Computed values

crystal	symmetry	system	method	distance from the B atom to its nearest neighbour, Te (charge +2) [Å]	displacement of the B atom from the lattice site (charge +2) [Å]	distance from the B atom to its nearest neighbour, Cd (charge 0) [Å]	displacement of the B atom from the lattice site (charge 0) [Å]	distance from the B atom to its nearest neighbour, Cd (charge -1) [Å]	displacement of the B atom from the lattice site (charge -1) [Å]
Mg3CdTe4	P-43m, cubic	B_Te defect, an ordered alloy	DD-RSH-CAM	2.27	2.11	2.43	0.04	2.27	0.08